Calculated properties

compound; system; functional; remark; result
amorphous indium gallium zinc oxide with an atomic ratio of In:Ga:Zn = 5:1:3; "In atom (neighbours O at 2.14, 2.21, 2.21, 2.22, 2.22 and 2.46 Å; nearest metal Zn at 3.05 Å), sample 5, generated by quenching, no defect introduced"; r²SCAN; "not checked against measurements; a learned potential made the glass"; initial-state contribution to the In 1s binding energy shift from the average over In atoms in the defect-free film 0.19 eV
I stripping from SiIN(C(CH3)(NCH(CH3)2))(CH(CH3)2)* to SiN(C(CH3)(NCH(CH3)2))(CH(CH3)2)* + I* on NiSi(010) with Ni/Si termination (axes b < a < c); -; harmonic transition-state theory on optB88-vdW//rev-vdW-DF2; the same calculation in rev-vdW-DF2 missed its lab check on barriers; "log₁₀ of the forward rate constant kf (s⁻¹) at 200 °C 11.9; log₁₀ of the forward rate constant kf (s⁻¹) at 300 °C 12.1; log₁₀ of the forward rate constant kf (s⁻¹) at 400 °C 12.2"